Na2VOsO6 (space group R-3, rhombohedral) | CHGNet 0.3.0 (machine-learned potential) | bulk modulus 123 GPa
SnGeS2TeSe, freestanding sheet, +3% uniaxial strain in its plane, at right angles to a shortest lattice vector, other dimensions held | DFT (PBE) | workfunction 5.30 eV